Relaxed structures from a DFT study of these cases:
- a 2-atom Mg cluster on bare RuO2(110)
- a single Mg adatom on bare RuO2(110)
- a 3-atom Mg cluster on bare RuO2(110)
- a 4-atom Mg cluster on bare RuO2(110)
- a 5-atom Mg cluster on bare RuO2(110)
- a 6-atom Mg cluster on bare RuO2(110)

They can include metastable forms and reference structures, such as a clean host or a free molecule. Learned potentials proposed many of the starting structures, and made any amorphous part.

A slab (Mg2O72Ru36, net moment 7.4 μB), relaxed in r2SCAN+rVV10 with the first 36 atoms held:
110
Lattice="11.253 0 0 -4.1649 10.4539 0 0 0 27.3" pbc="T T F"
O 0 0 2
O 8.684 1.742 2
O 6.114 3.484 2
O 3.544 5.227 2
O 0.975 6.969 2
O -1.595 8.711 2
O 2.367 0.725 3.229
Ru 4.342 0.871 3.229
Ru 9.968 0.871 3.229
O 6.316 1.017 3.229
O -0.202 2.467 3.229
Ru 1.772 2.613 3.229
Ru 7.399 2.613 3.229
O 3.747 2.759 3.229
O 8.481 4.21 3.229
Ru -0.797 4.356 3.229
Ru 4.829 4.356 3.229
O 1.177 4.502 3.229
O 5.912 5.952 3.229
Ru 2.259 6.098 3.229
Ru 7.886 6.098 3.229
O -1.393 6.244 3.229
O 3.342 7.694 3.229
Ru -0.31 7.84 3.229
Ru 5.316 7.84 3.229
O 7.291 7.986 3.229
O 0.772 9.437 3.229
Ru -2.88 9.582 3.229
Ru 2.747 9.582 3.229
O 4.721 9.728 3.229
O 0 0 4.457
O 8.684 1.742 4.457
O 6.114 3.484 4.457
O 3.544 5.227 4.457
O 0.975 6.969 4.457
O -1.595 8.711 4.457
O 4.34 0.872 5.104
O 1.773 2.613 5.103
O -0.795 4.354 5.101
O 7.884 6.099 5.101
O 5.315 7.841 5.103
O 2.748 9.581 5.104
Ru 5.627 -0.001 6.33
Ru 3.058 1.742 6.338
Ru 0.489 3.483 6.326
Ru -2.082 5.227 6.327
Ru 6.599 6.97 6.326
Ru 4.031 8.712 6.338
Ru 0 0 6.437
O 1.973 0.147 6.391
O 6.709 1.596 6.38
Ru 8.687 1.739 6.408
O -0.59 1.886 6.383
O 4.138 3.339 6.391
Ru 6.11 3.486 6.407
O 8.089 3.631 6.379
O 1.574 5.077 6.384
Ru 3.544 5.227 6.437
O 5.515 5.377 6.383
O -1 6.823 6.38
Ru 0.979 6.967 6.408
O 2.951 7.114 6.392
O 7.678 8.568 6.383
Ru -1.599 8.714 6.407
O 0.379 8.857 6.38
O 5.115 10.306 6.392
O 4.344 0.87 7.57
O 1.768 2.616 7.576
O -0.798 4.356 7.564
O 7.886 6.098 7.564
O 5.321 7.837 7.576
O 2.745 9.583 7.571
O 8.709 1.734 8.323
O 6.096 3.505 8.323
O 0.991 6.948 8.323
O -1.621 8.72 8.323
O 3.545 5.226 8.402
O -4.164 10.453 8.403
Ru 4.311 0.891 9.433
Ru 1.744 2.632 9.435
Ru -0.787 4.348 9.418
Ru 7.875 6.105 9.418
Ru 5.345 7.821 9.435
Ru 2.777 9.562 9.434
Ru 7.436 2.669 9.518
Ru -0.349 7.785 9.518
O 2.363 0.762 9.606
O 6.315 1.015 9.64
O 3.711 2.749 9.606
O 8.501 4.239 9.571
O -1.413 6.214 9.573
O 3.378 7.704 9.605
O 0.773 9.438 9.638
O 4.725 9.691 9.605
Ru 9.947 0.86 9.682
O -0.224 2.479 9.664
Ru 4.828 4.331 9.683
O 1.158 4.517 9.665
O 5.931 5.936 9.665
Ru 2.261 6.121 9.681
O 7.312 7.973 9.666
Ru -2.857 9.592 9.683
O 0.002 0 10.78
O 3.545 5.226 10.78
O 8.537 1.674 10.902
O 6.104 3.323 10.903
O 0.984 7.131 10.901
O -1.448 8.781 10.903
Mg 6.69 1.567 11.628
Mg 0.402 8.887 11.626

A slab (Mg2O72Ru36, net moment 4.4 μB), relaxed in RPBE with the first 36 atoms held:
110
Lattice="11.253 0 0 -4.1649 10.4539 0 0 0 27.3" pbc="T T F"
O 0 0 2
O 8.684 1.742 2
O 6.114 3.484 2
O 3.544 5.227 2
O 0.975 6.969 2
O -1.595 8.711 2
O 2.367 0.725 3.229
Ru 4.342 0.871 3.229
Ru 9.968 0.871 3.229
O 6.316 1.017 3.229
O -0.202 2.467 3.229
Ru 1.772 2.613 3.229
Ru 7.399 2.613 3.229
O 3.747 2.759 3.229
O 8.481 4.21 3.229
Ru -0.797 4.356 3.229
Ru 4.829 4.356 3.229
O 1.177 4.502 3.229
O 5.912 5.952 3.229
Ru 2.259 6.098 3.229
Ru 7.886 6.098 3.229
O -1.393 6.244 3.229
O 3.342 7.694 3.229
Ru -0.31 7.84 3.229
Ru 5.316 7.84 3.229
O 7.291 7.986 3.229
O 0.772 9.437 3.229
Ru -2.88 9.582 3.229
Ru 2.747 9.582 3.229
O 4.721 9.728 3.229
O 0 0 4.457
O 8.684 1.742 4.457
O 6.114 3.484 4.457
O 3.544 5.227 4.457
O 0.975 6.969 4.457
O -1.595 8.711 4.457
O -0.794 4.353 5.146
O 5.324 7.835 5.147
O 2.747 9.582 5.145
O 4.335 0.876 5.151
O 1.777 2.61 5.151
O 7.884 6.099 5.15
Ru 5.621 0.004 6.39
O 6.713 1.601 6.438
Ru 3.06 1.74 6.416
Ru 8.696 1.733 6.436
O -0.586 1.879 6.427
Ru 0.493 3.481 6.39
O 8.089 3.623 6.437
O 1.581 5.076 6.426
Ru -2.082 5.226 6.398
O -0.993 6.825 6.436
Ru 0.988 6.961 6.435
Ru 6.603 6.968 6.4
O 2.955 7.106 6.431
Ru 4.035 8.709 6.39
O 0.376 8.852 6.437
O 5.125 10.305 6.431
Ru 0.002 0 6.495
O 1.972 0.135 6.468
O 4.148 3.345 6.47
Ru 6.118 3.484 6.48
Ru 3.544 5.226 6.495
O 5.513 5.365 6.46
O 7.689 8.573 6.459
Ru -1.593 8.707 6.478
O 2.752 9.578 7.633
O 4.337 0.874 7.665
O 1.764 2.619 7.678
O -0.796 4.354 7.659
O 7.892 6.093 7.667
O 5.318 7.838 7.666
O 8.722 1.732 8.376
O 0.998 6.937 8.375
O 11.237 0.022 8.494
O 6.106 3.508 8.458
O 3.515 5.235 8.494
O -1.62 8.71 8.456
Ru 2.772 9.566 9.54
Ru 4.315 0.889 9.62
O 6.329 1.011 9.646
Ru 1.728 2.643 9.59
Ru -0.793 4.353 9.552
Ru 7.884 6.099 9.571
Ru 5.333 7.829 9.57
O 0.784 9.428 9.649
O 2.36 0.779 9.745
Ru 7.481 2.608 9.673
O 3.693 2.747 9.745
O 8.501 4.234 9.713
O -1.408 6.215 9.713
O 3.368 7.724 9.73
Ru -0.273 7.766 9.674
O 4.705 9.694 9.727
Ru 9.872 0.9 9.847
O -0.24 2.497 9.829
Ru 4.802 4.344 9.778
O 1.135 4.526 9.829
O 5.928 5.953 9.767
Ru 2.194 6.18 9.85
O 7.297 7.97 9.767
Ru -2.877 9.61 9.778
O 11.203 0.008 10.865
O 3.514 5.271 10.866
O 6.12 3.31 10.985
O -1.429 8.769 10.988
O 8.494 1.641 11.162
O 0.998 7.182 11.167
Mg 6.479 1.44 11.772
Mg 0.442 9.123 11.776

A slab (Mg3O72Ru36, net moment 2.1 μB), relaxed in PBEsol with the first 36 atoms held:
111
Lattice="11.253 0 0 -4.1649 10.4539 0 0 0 27.3" pbc="T T F"
O 0 0 2
O 8.684 1.742 2
O 6.114 3.484 2
O 3.544 5.227 2
O 0.975 6.969 2
O -1.595 8.711 2
O 2.367 0.725 3.229
Ru 4.342 0.871 3.229
Ru 9.968 0.871 3.229
O 6.316 1.017 3.229
O -0.202 2.467 3.229
Ru 1.772 2.613 3.229
Ru 7.399 2.613 3.229
O 3.747 2.759 3.229
O 8.481 4.21 3.229
Ru -0.797 4.356 3.229
Ru 4.829 4.356 3.229
O 1.177 4.502 3.229
O 5.912 5.952 3.229
Ru 2.259 6.098 3.229
Ru 7.886 6.098 3.229
O -1.393 6.244 3.229
O 3.342 7.694 3.229
Ru -0.31 7.84 3.229
Ru 5.316 7.84 3.229
O 7.291 7.986 3.229
O 0.772 9.437 3.229
Ru -2.88 9.582 3.229
Ru 2.747 9.582 3.229
O 4.721 9.728 3.229
O 0 0 4.457
O 8.684 1.742 4.457
O 6.114 3.484 4.457
O 3.544 5.227 4.457
O 0.975 6.969 4.457
O -1.595 8.711 4.457
O 4.344 0.87 5.114
O 1.771 2.617 5.11
O -0.794 4.362 5.113
O 7.889 6.099 5.111
O 5.315 7.841 5.112
O 2.745 9.581 5.112
Ru 5.624 0.001 6.328
Ru 3.053 1.745 6.323
Ru 0.494 3.487 6.329
Ru -2.08 5.226 6.321
Ru 6.603 6.971 6.324
Ru 4.028 8.71 6.323
Ru 11.245 0.007 6.379
O 1.965 0.137 6.38
O 6.717 1.602 6.385
Ru 8.684 1.74 6.414
O -0.602 1.885 6.377
O 4.148 3.347 6.368
Ru 6.121 3.481 6.384
O 8.09 3.618 6.38
O 1.581 5.092 6.384
Ru 3.549 5.226 6.375
O 5.521 5.363 6.362
O -0.994 6.83 6.378
Ru 0.972 6.972 6.4
O 2.941 7.107 6.374
O 7.688 8.577 6.382
Ru -1.595 8.71 6.401
O 0.37 8.852 6.38
O 5.111 10.317 6.371
O 4.332 0.866 7.536
O 1.771 2.616 7.542
O -0.793 4.361 7.544
O 7.879 6.096 7.543
O 5.314 7.831 7.544
O 2.749 9.576 7.551
O 11.206 0.012 8.29
O 6.145 3.472 8.31
O 3.575 5.256 8.287
O 0.957 6.989 8.348
O -1.567 8.67 8.347
O 8.685 1.734 8.375
Ru 4.374 0.812 9.436
Ru -0.875 4.364 9.424
Ru 7.875 6.079 9.414
Ru 5.316 7.837 9.419
Ru 2.774 9.565 9.423
O 2.356 0.709 9.464
Ru 1.745 2.606 9.451
O 3.747 2.728 9.451
Ru 4.864 4.356 9.487
Ru 2.285 6.125 9.483
O 7.263 7.945 9.539
Ru -2.939 9.537 9.489
Ru 10.007 0.871 9.643
O 6.304 0.959 9.583
O -0.199 2.515 9.592
Ru 7.365 2.578 9.636
O 8.439 4.21 9.625
O 1.136 4.493 9.566
O 5.911 5.965 9.561
O -1.436 6.25 9.624
O 3.366 7.696 9.569
Ru -0.315 7.837 9.637
O 0.816 9.412 9.612
O 4.741 9.696 9.615
O 8.687 1.73 10.683
O 5.935 3.339 10.839
O 0.948 6.772 10.833
O -1.582 8.919 10.787
O 0.161 0.096 10.858
O 3.43 4.986 10.908
Mg 2.084 0.373 11.497
Mg 4.026 3.046 11.493
Mg 1.528 4.987 11.534

A slab (Mg3O72Ru36, net moment 2.2 μB), relaxed in PBEsol with the first 36 atoms held:
111
Lattice="11.253 0 0 -4.1649 10.4539 0 0 0 27.3" pbc="T T F"
O 0 0 2
O 8.684 1.742 2
O 6.114 3.484 2
O 3.544 5.227 2
O 0.975 6.969 2
O -1.595 8.711 2
O 2.367 0.725 3.229
Ru 4.342 0.871 3.229
Ru 9.968 0.871 3.229
O 6.316 1.017 3.229
O -0.202 2.467 3.229
Ru 1.772 2.613 3.229
Ru 7.399 2.613 3.229
O 3.747 2.759 3.229
O 8.481 4.21 3.229
Ru -0.797 4.356 3.229
Ru 4.829 4.356 3.229
O 1.177 4.502 3.229
O 5.912 5.952 3.229
Ru 2.259 6.098 3.229
Ru 7.886 6.098 3.229
O -1.393 6.244 3.229
O 3.342 7.694 3.229
Ru -0.31 7.84 3.229
Ru 5.316 7.84 3.229
O 7.291 7.986 3.229
O 0.772 9.437 3.229
Ru -2.88 9.582 3.229
Ru 2.747 9.582 3.229
O 4.721 9.728 3.229
O 0 0 4.457
O 8.684 1.742 4.457
O 6.114 3.484 4.457
O 3.544 5.227 4.457
O 0.975 6.969 4.457
O -1.595 8.711 4.457
O 4.338 0.875 5.114
O 1.776 2.616 5.116
O -0.795 4.352 5.113
O 7.883 6.097 5.111
O 5.311 7.837 5.11
O 2.746 9.58 5.111
Ru 5.624 0 6.328
Ru 3.055 1.744 6.329
Ru 0.487 3.485 6.337
Ru -2.081 5.224 6.319
Ru 6.598 6.962 6.327
Ru 4.031 8.711 6.317
O 1.962 0.144 6.372
O 6.717 1.601 6.367
Ru 8.688 1.737 6.385
O -0.597 1.875 6.39
O 4.141 3.346 6.375
Ru 6.113 3.477 6.376
O 8.084 3.617 6.364
O 1.571 5.092 6.382
Ru 3.538 5.226 6.398
O 5.51 5.356 6.381
O -0.997 6.833 6.375
Ru 0.973 6.969 6.4
O 2.942 7.107 6.37
O 7.681 8.572 6.37
Ru -1.608 8.715 6.376
O 0.365 8.85 6.38
O 5.123 10.31 6.375
Ru -4.165 10.451 6.415
O -0.796 4.355 7.538
O 7.875 6.09 7.529
O 5.311 7.841 7.543
O 2.743 9.584 7.538
O 4.359 0.876 7.55
O 1.779 2.625 7.562
O 8.699 1.704 8.309
O 6.096 3.452 8.301
O 3.525 5.229 8.341
O 1.014 6.947 8.341
O -1.637 8.743 8.286
O -4.159 10.44 8.379
Ru 4.316 0.851 9.424
Ru 1.8 2.56 9.441
Ru -0.771 4.322 9.442
Ru 7.86 6.112 9.432
O -1.4 6.242 9.445
Ru 5.272 7.877 9.42
Ru 2.749 9.555 9.408
Ru 7.38 2.524 9.492
O 8.457 4.188 9.464
Ru 4.898 4.45 9.472
O 5.919 6.029 9.491
Ru -0.317 7.891 9.482
O 0.779 9.459 9.498
Ru 9.98 0.894 9.633
O 6.286 0.959 9.556
O -0.152 2.478 9.56
O 1.175 4.437 9.586
Ru 2.224 6.052 9.622
O 3.311 7.678 9.629
O 7.241 7.952 9.575
Ru -2.878 9.521 9.65
O 4.687 9.749 9.639
O 2.388 0.689 9.663
O 3.794 2.732 9.949
O 7.087 10.433 10.687
O 8.729 1.936 10.838
O 3.583 5.171 10.845
O 0.78 6.867 10.77
O -1.638 8.486 10.867
O 6.243 3.574 10.994
Mg 8.257 3.829 11.492
Mg -1.146 6.574 11.488
Mg 4.388 3.595 11.668

A slab (Mg3O72Ru36, net moment 3.1 μB), relaxed in PBEsol with the first 36 atoms held:
111
Lattice="11.253 0 0 -4.1649 10.4539 0 0 0 27.3" pbc="T T F"
O 0 0 2
O 8.684 1.742 2
O 6.114 3.484 2
O 3.544 5.227 2
O 0.975 6.969 2
O -1.595 8.711 2
O 2.367 0.725 3.229
Ru 4.342 0.871 3.229
Ru 9.968 0.871 3.229
O 6.316 1.017 3.229
O -0.202 2.467 3.229
Ru 1.772 2.613 3.229
Ru 7.399 2.613 3.229
O 3.747 2.759 3.229
O 8.481 4.21 3.229
Ru -0.797 4.356 3.229
Ru 4.829 4.356 3.229
O 1.177 4.502 3.229
O 5.912 5.952 3.229
Ru 2.259 6.098 3.229
Ru 7.886 6.098 3.229
O -1.393 6.244 3.229
O 3.342 7.694 3.229
Ru -0.31 7.84 3.229
Ru 5.316 7.84 3.229
O 7.291 7.986 3.229
O 0.772 9.437 3.229
Ru -2.88 9.582 3.229
Ru 2.747 9.582 3.229
O 4.721 9.728 3.229
O 0 0 4.457
O 8.684 1.742 4.457
O 6.114 3.484 4.457
O 3.544 5.227 4.457
O 0.975 6.969 4.457
O -1.595 8.711 4.457
O 4.347 0.867 5.111
O 1.776 2.611 5.108
O -0.801 4.358 5.108
O 7.881 6.101 5.111
O 5.312 7.843 5.117
O 2.751 9.58 5.117
Ru 3.063 1.738 6.313
Ru 0.488 3.484 6.315
Ru 9.165 5.231 6.313
Ru 6.595 6.973 6.333
Ru 4.032 8.711 6.335
Ru 1.468 10.45 6.333
O 1.974 0.135 6.369
O 6.716 1.606 6.38
Ru 8.68 1.743 6.386
O -0.602 1.878 6.368
O 4.149 3.343 6.369
Ru 6.114 3.484 6.408
O 8.079 3.626 6.369
O 1.576 5.09 6.368
Ru 3.548 5.225 6.385
O 5.512 5.363 6.38
O -0.999 6.833 6.369
Ru 0.972 6.972 6.386
O 2.944 7.107 6.38
O 7.691 8.575 6.38
Ru -1.595 8.711 6.408
O 0.373 8.847 6.38
O 5.119 10.316 6.38
Ru -4.162 10.451 6.385
O 4.345 0.869 7.54
O 1.773 2.613 7.523
O -0.797 4.356 7.523
O 7.883 6.1 7.54
O 5.321 7.837 7.565
O 2.742 9.586 7.565
O 8.66 1.757 8.303
O 3.568 5.212 8.303
O 0.952 6.985 8.303
O -4.142 10.437 8.303
O 6.114 3.484 8.36
O -1.595 8.711 8.36
Ru 4.34 0.872 9.41
Ru 1.787 2.603 9.395
Ru -0.812 4.365 9.395
Ru 7.888 6.097 9.41
Ru 5.311 7.844 9.443
Ru 2.752 9.579 9.443
Ru 10.019 0.946 9.483
O -0.172 2.512 9.473
O 1.147 4.456 9.473
Ru 2.209 6.023 9.483
O 2.374 0.74 9.583
O 6.301 0.984 9.562
Ru 7.404 2.598 9.618
O 3.735 2.748 9.583
O 8.493 4.221 9.583
Ru 4.824 4.371 9.619
O 5.927 5.984 9.562
O -1.399 6.229 9.583
Ru -0.294 7.841 9.619
O 7.266 7.959 9.562
O 0.797 9.463 9.562
Ru -2.896 9.581 9.619
O 3.341 7.692 9.813
O 4.723 9.731 9.81
O 6.114 3.485 10.67
O -1.595 8.711 10.67
O 11.202 0.014 10.832
O 8.717 1.699 10.832
O 3.512 5.27 10.832
O 1.027 6.955 10.832
Mg 9.442 0.095 11.747
Mg 2.789 6.879 11.743
Mg 4.034 8.712 13.702

A slab (Mg3O72Ru36, net moment 3.2 μB), relaxed in PBEsol with the first 36 atoms held:
111
Lattice="11.253 0 0 -4.1649 10.4539 0 0 0 27.3" pbc="T T F"
O 0 0 2
O 8.684 1.742 2
O 6.114 3.484 2
O 3.544 5.227 2
O 0.975 6.969 2
O -1.595 8.711 2
O 2.367 0.725 3.229
Ru 4.342 0.871 3.229
Ru 9.968 0.871 3.229
O 6.316 1.017 3.229
O -0.202 2.467 3.229
Ru 1.772 2.613 3.229
Ru 7.399 2.613 3.229
O 3.747 2.759 3.229
O 8.481 4.21 3.229
Ru -0.797 4.356 3.229
Ru 4.829 4.356 3.229
O 1.177 4.502 3.229
O 5.912 5.952 3.229
Ru 2.259 6.098 3.229
Ru 7.886 6.098 3.229
O -1.393 6.244 3.229
O 3.342 7.694 3.229
Ru -0.31 7.84 3.229
Ru 5.316 7.84 3.229
O 7.291 7.986 3.229
O 0.772 9.437 3.229
Ru -2.88 9.582 3.229
Ru 2.747 9.582 3.229
O 4.721 9.728 3.229
O 0 0 4.457
O 8.684 1.742 4.457
O 6.114 3.484 4.457
O 3.544 5.227 4.457
O 0.975 6.969 4.457
O -1.595 8.711 4.457
O 4.348 0.87 5.111
O 1.777 2.613 5.108
O -0.799 4.36 5.108
O 7.883 6.103 5.111
O 5.316 7.843 5.114
O 2.749 9.583 5.114
Ru 3.064 1.741 6.315
Ru 0.49 3.488 6.313
Ru -2.086 5.232 6.315
Ru 6.599 6.972 6.328
Ru 4.034 8.715 6.327
Ru 1.466 10.452 6.328
Ru 0.006 0.001 6.39
O 1.975 0.138 6.372
O 6.717 1.608 6.382
Ru 8.683 1.748 6.39
O -0.599 1.882 6.369
O 4.151 3.346 6.371
Ru 6.116 3.487 6.409
O 8.081 3.628 6.372
O 1.579 5.093 6.37
Ru 3.55 5.229 6.385
O 5.516 5.364 6.375
O -0.997 6.836 6.371
Ru 0.974 6.976 6.385
O 2.946 7.11 6.372
O 7.691 8.576 6.382
Ru -1.593 8.714 6.41
O 0.373 8.851 6.376
O 5.122 10.32 6.38
O 4.346 0.872 7.543
O 1.774 2.616 7.524
O -0.796 4.359 7.524
O 7.886 6.102 7.543
O 5.312 7.835 7.553
O 2.744 9.576 7.553
O 8.664 1.772 8.308
O 3.575 5.221 8.3
O 0.958 6.995 8.3
O -4.13 10.446 8.308
O 6.116 3.497 8.364
O -1.584 8.718 8.364
Ru 4.346 0.891 9.414
Ru 1.782 2.61 9.393
Ru -0.804 4.364 9.393
Ru 7.903 6.109 9.414
Ru 5.339 7.858 9.427
Ru 2.755 9.611 9.427
Ru 9.988 0.9 9.494
O -0.183 2.495 9.496
O 1.151 4.463 9.48
Ru 2.217 6.034 9.48
O 2.384 0.753 9.582
O 6.311 1.009 9.558
Ru 7.407 2.621 9.62
O 3.732 2.763 9.582
O 8.501 4.236 9.583
Ru 4.828 4.387 9.624
O 5.943 5.996 9.587
O -1.383 6.231 9.582
Ru -0.281 7.851 9.624
O 7.285 7.979 9.558
O 0.801 9.482 9.586
Ru -2.875 9.593 9.62
O 4.727 9.736 9.556
O 3.354 7.713 9.728
O 6.121 3.508 10.676
O -1.576 8.726 10.676
O 11.221 0.036 10.849
O 8.73 1.726 10.848
O 3.526 5.307 10.833
O 1.056 6.982 10.832
Mg 2.848 6.965 11.699
Mg 9.766 0.572 12.023
Mg 4.176 8.926 13.477

A slab (Mg3O72Ru36, net moment 3.2 μB), relaxed in PBEsol with the first 36 atoms held:
111
Lattice="11.253 0 0 -4.1649 10.4539 0 0 0 27.3" pbc="T T F"
O 0 0 2
O 8.684 1.742 2
O 6.114 3.484 2
O 3.544 5.227 2
O 0.975 6.969 2
O -1.595 8.711 2
O 2.367 0.725 3.229
Ru 4.342 0.871 3.229
Ru 9.968 0.871 3.229
O 6.316 1.017 3.229
O -0.202 2.467 3.229
Ru 1.772 2.613 3.229
Ru 7.399 2.613 3.229
O 3.747 2.759 3.229
O 8.481 4.21 3.229
Ru -0.797 4.356 3.229
Ru 4.829 4.356 3.229
O 1.177 4.502 3.229
O 5.912 5.952 3.229
Ru 2.259 6.098 3.229
Ru 7.886 6.098 3.229
O -1.393 6.244 3.229
O 3.342 7.694 3.229
Ru -0.31 7.84 3.229
Ru 5.316 7.84 3.229
O 7.291 7.986 3.229
O 0.772 9.437 3.229
Ru -2.88 9.582 3.229
Ru 2.747 9.582 3.229
O 4.721 9.728 3.229
O 0 0 4.457
O 8.684 1.742 4.457
O 6.114 3.484 4.457
O 3.544 5.227 4.457
O 0.975 6.969 4.457
O -1.595 8.711 4.457
O 4.345 0.866 5.111
O 1.776 2.609 5.108
O -0.802 4.358 5.108
O 7.88 6.098 5.111
O 5.314 7.839 5.114
O 2.747 9.58 5.114
Ru 3.061 1.737 6.316
Ru 0.486 3.482 6.312
Ru 9.164 5.229 6.316
Ru 6.597 6.971 6.329
Ru 4.03 8.708 6.327
Ru 1.465 10.451 6.329
O 1.972 0.133 6.372
O 6.713 1.605 6.377
Ru 8.678 1.741 6.385
O -0.603 1.876 6.371
O 4.147 3.341 6.372
Ru 6.113 3.483 6.409
O 8.078 3.623 6.372
O 1.574 5.087 6.37
Ru 3.545 5.222 6.389
O 5.511 5.362 6.381
O -1 6.832 6.371
Ru 0.97 6.968 6.389
O 2.942 7.104 6.383
O 7.69 8.572 6.377
Ru -1.596 8.709 6.409
O 0.372 8.847 6.381
O 5.118 10.313 6.375
Ru 7.089 10.448 6.385
O 4.343 0.868 7.543
O 1.77 2.612 7.524
O -0.798 4.353 7.524
O 7.882 6.097 7.543
O 5.319 7.846 7.554
O 2.751 9.587 7.554
O 8.653 1.75 8.301
O 3.566 5.198 8.307
O 0.94 6.978 8.308
O -4.146 10.428 8.301
O 6.112 3.472 8.363
O -1.606 8.705 8.363
Ru 4.326 0.863 9.415
Ru 1.78 2.606 9.393
Ru -0.807 4.36 9.393
Ru 7.884 6.081 9.415
Ru 5.31 7.815 9.429
Ru 2.726 9.567 9.429
Ru 10.012 0.935 9.479
O -0.176 2.506 9.48
O 1.158 4.473 9.497
Ru 2.237 6.064 9.491
O 2.36 0.739 9.584
O 6.287 0.976 9.585
Ru 7.4 2.585 9.624
O 3.727 2.737 9.585
O 8.497 4.208 9.584
Ru 4.823 4.351 9.62
O 5.92 5.963 9.56
O -1.406 6.218 9.584
O 3.337 7.687 9.579
Ru -0.312 7.833 9.62
O 7.263 7.944 9.586
O 0.779 9.448 9.559
Ru -2.907 9.574 9.624
O 4.71 9.712 9.737
O 6.109 3.466 10.676
O -1.611 8.7 10.676
O 8.704 1.668 10.831
O 3.504 5.249 10.845
O 1.011 6.939 10.845
O 7.012 10.445 10.832
Mg 9.389 0.017 11.706
Mg 2.52 6.482 11.991
Mg 3.916 8.544 13.525

A slab (Mg3O72Ru36, net moment 3.5 μB), relaxed in PBEsol with the first 36 atoms held:
111
Lattice="11.253 0 0 -4.1649 10.4539 0 0 0 27.3" pbc="T T F"
O 0 0 2
O 8.684 1.742 2
O 6.114 3.484 2
O 3.544 5.227 2
O 0.975 6.969 2
O -1.595 8.711 2
O 2.367 0.725 3.229
Ru 4.342 0.871 3.229
Ru 9.968 0.871 3.229
O 6.316 1.017 3.229
O -0.202 2.467 3.229
Ru 1.772 2.613 3.229
Ru 7.399 2.613 3.229
O 3.747 2.759 3.229
O 8.481 4.21 3.229
Ru -0.797 4.356 3.229
Ru 4.829 4.356 3.229
O 1.177 4.502 3.229
O 5.912 5.952 3.229
Ru 2.259 6.098 3.229
Ru 7.886 6.098 3.229
O -1.393 6.244 3.229
O 3.342 7.694 3.229
Ru -0.31 7.84 3.229
Ru 5.316 7.84 3.229
O 7.291 7.986 3.229
O 0.772 9.437 3.229
Ru -2.88 9.582 3.229
Ru 2.747 9.582 3.229
O 4.721 9.728 3.229
O 0 0 4.457
O 8.684 1.742 4.457
O 6.114 3.484 4.457
O 3.544 5.227 4.457
O 0.975 6.969 4.457
O -1.595 8.711 4.457
O 4.343 0.877 5.111
O 1.779 2.621 5.113
O -0.792 4.358 5.111
O 7.887 6.102 5.114
O 5.317 7.84 5.112
O 2.749 9.584 5.112
Ru 5.629 0.004 6.324
Ru 3.057 1.746 6.321
Ru 0.488 3.494 6.329
Ru -2.076 5.226 6.324
Ru 6.604 6.969 6.327
Ru 4.032 8.71 6.322
Ru -0.001 0.003 6.417
O 1.962 0.146 6.377
O 6.719 1.605 6.38
Ru 8.696 1.74 6.379
O -0.594 1.883 6.374
O 4.146 3.349 6.379
Ru 6.115 3.485 6.405
O 8.086 3.621 6.377
O 1.577 5.097 6.385
Ru 3.55 5.227 6.404
O 5.519 5.362 6.378
O -0.994 6.836 6.37
Ru 0.973 6.975 6.379
O 2.946 7.106 6.372
O 7.687 8.577 6.385
Ru -1.6 8.719 6.385
O 0.37 8.857 6.36
O 5.125 10.311 6.369
O 4.344 0.866 7.54
O 1.777 2.622 7.542
O -0.793 4.357 7.544
O 7.886 6.09 7.535
O 5.311 7.842 7.547
O 2.741 9.578 7.543
O 8.717 1.706 8.285
O 6.07 3.497 8.348
O 3.576 5.221 8.348
O 0.995 7.016 8.29
O -1.619 8.743 8.306
O 11.245 0.005 8.376
Ru 4.332 0.859 9.413
Ru 1.808 2.551 9.423
Ru 7.821 6.111 9.433
Ru 5.296 7.862 9.42
Ru 2.745 9.586 9.421
O 6.292 0.982 9.536
Ru 7.384 2.543 9.489
O 8.474 4.198 9.464
Ru -0.792 4.334 9.456
Ru 2.284 6.14 9.48
O -1.42 6.239 9.452
Ru -0.322 7.884 9.483
O 2.387 0.695 9.617
Ru 9.951 0.913 9.644
O -0.159 2.494 9.59
O 3.769 2.726 9.613
Ru 4.832 4.352 9.635
O 1.188 4.467 9.563
O 5.874 5.986 9.604
O 3.341 7.725 9.556
O 7.247 7.96 9.577
O 0.787 9.446 9.553
Ru -2.896 9.547 9.635
O 4.685 9.736 9.612
O 11.242 0.007 10.676
O 6.306 3.576 10.786
O 3.375 5.131 10.829
O -1.664 8.503 10.841
O 8.716 1.927 10.866
O 0.803 6.788 10.894
Mg 8.268 3.818 11.495
Mg 1.494 5.017 11.526
Mg -1.231 6.618 11.486
